Task: estimate the GGA-PBEsol result for tetragonal Co₄NbV₃ [I4/mmm, No. 139].
Answer: average volume per atom 12 Å³ per atom

Task: estimate the GGA-PBEsol result for orthorhombic MgPd₅ [Cmmm, No. 65] (at 4.5 GPa).
Answer: average volume per atom 14 Å³ per atom

Q: What does r2SCAN meta-GGA give for orthorhombic Pd₂CuAl [Cmmm, No. 65]?
A: The average volume per atom is 14 Å³ per atom.

Task: estimate the r²SCAN+rVV10 result for orthorhombic NbCo₂B₂ [Fmmm, No. 69].
Answer: average volume per atom 9 Å³ per atom

Task: estimate the PET-OMAD-S (machine-learned potential) result for tetragonal Y₂VPO₈ [I4̄m2, No. 119].
Answer: average volume per atom 13 Å³ per atom

Task: estimate the r²SCAN+SOC result for orthorhombic Pd₃Pt₃Cu₂ [Immm, No. 71].
Answer: average volume per atom 14 Å³ per atom

Task: estimate the GGA-PBEsol result for tetragonal NbAg₄ [I4/m, No. 87] (-2% biaxial strain in the (001) plane).
Answer: average volume per atom 17 Å³ per atom

Q: What does PET-OMat-S (machine-learned potential) give for tetragonal NbAu₄ [I4/m, No. 87] (-1.6% uniaxial strain along [001])?
A: The average volume per atom is 18 Å³ per atom.